Simulation summary

r²SCAN run on Y3Ni4In4 (Immm) finished: average atomic basin volume of yttrium from Bader analysis = 16.3 Å^3, average atomic basin volume of nickel from Bader analysis = 19.5 Å^3, average atomic basin volume of indium from Bader analysis = 22.3 Å^3
HSE06 run on SrLaAuTe3 (Pnma) finished: calculated smallest direct gap = 1.41 eV, calculated band gap including spin-orbit coupling = 1.20 eV, calculated direct gap E_g,dir with spin-orbit coupling included = 1.20 eV